Computed values

compound; symmetry; system; functional; remark; isotropic part of the ²⁹Si hyperfine tensor [MHz]; ²⁹Si dipolar hyperfine coupling T (A∥ = a_iso + 2T) [MHz]
diamond cubic Si; Fd-3m; Au on Si's site next to N on Si's site, charge +1, spin 1/2, about C1 symmetry, nucleus: Si with 4 Si at 2.35 to 2.39 Å, 5.97 Å from the atom with the most spin; r2SCAN on HSE06 geometries; the isotropic part lacks core polarization; -14.0; -3.16